{"formula": "amorphous In-Ga-Zn oxide (In:Ga:Zn = 2:1:3)", "case": "O atom (bonded to 1 In, 1 Ga and 2 Zn at 1.89 to 2.28 Å), defect-free, quenched sample 4", "xc": "r2SCAN with semicore states", "remark": "such values missed their lab check; a learned potential made the glass; the sign means little, as η is near 1", "¹⁷O QCC (C_Q) [MHz]": 2.25}
{"formula": "amorphous gallium-zinc oxide (1:1 Ga:Zn)", "case": "O atom (bonded to 2 Ga and 1 Zn at 1.87 to 1.95 Å), melt-quench model no. 8, without defects", "xc": "LAK on r2SCAN geometries", "remark": "such values missed their lab check; a learned potential made the glass", "¹⁷O QCC (C_Q) [MHz]": 5.30}
{"formula": "amorphous indium-gallium oxide (1:2 In:Ga)", "case": "O atom (bonded to 2 In and 2 Ga; 3.32 Å from the defect) at interstitial H (charge +1; as a hydroxyl; nearest metals Ga at 2.3 Å, In at 2.7 Å, Ga at 3.1 Å, In at 3.3 Å and Ga at 3.3 Å)", "xc": "HSE06 on r2SCAN geometries", "remark": "such values missed their lab check; a learned potential made the glass", "¹⁷O QCC (C_Q) [MHz]": 1.62}
{"formula": "amorphous InGaZnO4 quenched at 3 K/ps", "case": "O atom (bonded to 3 In and 1 Zn; 3.06 Å from the defect) at interstitial H (charge +1; as a hydroxyl; nearest metals Ga at 2.5 Å, In at 2.7 Å, Ga at 2.9 Å, In at 3.1 Å and Zn at 3.1 Å)", "xc": "LAK on r2SCAN geometries", "remark": "such values missed their lab check; a learned potential made the glass", "¹⁷O QCC (C_Q) [MHz]": -2.22}
{"formula": "amorphous In-Ga-Zn oxide (In:Ga:Zn = 2:1:2)", "case": "O atom (bonded to 1 In, 1 Ga and 2 Zn at 1.82 to 2.11 Å), defect-free, quenched sample 5", "xc": "LAK on r2SCAN geometries", "remark": "such values missed their lab check; a learned potential made the glass", "¹⁷O QCC (C_Q) [MHz]": -2.74}
{"formula": "a-InGaZnO (In:Ga:Zn = 4:1:1)", "case": "O atom (bonded to 2 In, 1 Ga and 1 Zn at 1.83 to 2.33 Å), melt-quench model no. 7, without defects", "xc": "LAK on r2SCAN geometries", "remark": "such values missed their lab check; a learned potential made the glass", "¹⁷O QCC (C_Q) [MHz]": -2.90}
{"formula": "amorphous indium-gallium oxide (1:1 In:Ga)", "case": "O atom (bonded to 4 Ga; 3.24 Å from the defect) at interstitial H (charge -1; as H on metal; nearest metals Ga at 1.5 Å, In at 2.3 Å, Ga at 3.2 Å, In at 3.3 Å and Ga at 3.3 Å)", "xc": "HSE06 on r2SCAN geometries", "remark": "such values missed their lab check; a learned potential made the glass; usually not the lowest form at this charge", "¹⁷O QCC (C_Q) [MHz]": 4.16}
{"formula": "a-InGaZnO (In:Ga:Zn = 3:1:1)", "case": "O atom (bonded to 3 In and 1 Ga; 3.89 Å from the defect) at interstitial H (charge -1; as a hydroxyl; nearest metals In at 2.3 Å, Zn at 2.3 Å, Zn at 2.6 Å, In at 2.7 Å and In at 2.8 Å)", "xc": "HSE06 on r2SCAN geometries", "remark": "such values missed their lab check; a learned potential made the glass; it may ionize in a larger cell; metals trap two of the electrons, and in HSE06 such forms are almost never as stable as charge +1", "¹⁷O QCC (C_Q) [MHz]": 2.28}
{"formula": "amorphous indium-zinc oxide (1:3 In:Zn)", "case": "O atom (neighbours In at 2.11 Å (which has 5 O), In at 2.12 Å (6 O), In at 2.13 Å (3 O); 2.67 Å from the defect) at an O vacancy holding one H (charge -1; as H on metal; the missing O was bonded to 2 In and 2 Zn; nearest metals Zn at 2.1 Å, In at 2.2 Å, In at 2.3 Å, Zn at 2.8 Å and Zn at 3.0 Å)", "xc": "r2SCAN", "remark": "such values missed their lab check; a learned potential made the glass; it may ionize in a larger cell; metals trap two of the electrons, and in HSE06 such forms are almost never as stable as charge +1", "¹⁷O QCC (C_Q) [MHz]": 4.68, "ηQ": 0.59}
{"formula": "amorphous Ga-Zn oxide (Ga:Zn = 5:1)", "case": "O atom (bonded to 2 Ga and 1 Zn; 3.70 Å from the defect) at interstitial H (charge +1; as a hydroxyl; nearest metals Ga at 2.4 Å, Ga at 2.5 Å, Ga at 2.9 Å, Ga at 3.1 Å and Zn at 3.3 Å)", "xc": "LAK on r2SCAN geometries", "remark": "such values missed their lab check; a learned potential made the glass", "¹⁷O QCC (C_Q) [MHz]": 4.45}
{"formula": "amorphous gallium-zinc oxide (2:1 Ga:Zn)", "case": "O atom (bonded to 2 Ga and 1 Zn at 1.79 to 1.97 Å), melt-quench model no. 7, without defects", "xc": "r2SCAN with semicore states", "remark": "such values missed their lab check; a learned potential made the glass; the sign means little, as η is near 1", "¹⁷O QCC (C_Q) [MHz]": 5.19}
{"formula": "amorphous In-Ga oxide (In:Ga = 1:5)", "case": "O atom (bonded to 1 In and 2 Ga; 2.74 Å from the defect) at an O vacancy holding one H (charge +1; as H on metal; the missing O was bonded to 1 In and 2 Ga; nearest metals Ga at 1.9 Å, Ga at 2.1 Å, In at 2.2 Å, Ga at 3.6 Å and Ga at 3.6 Å)", "xc": "LAK on r2SCAN geometries", "remark": "such values missed their lab check; a learned potential made the glass", "¹⁷O QCC (C_Q) [MHz]": 3.80}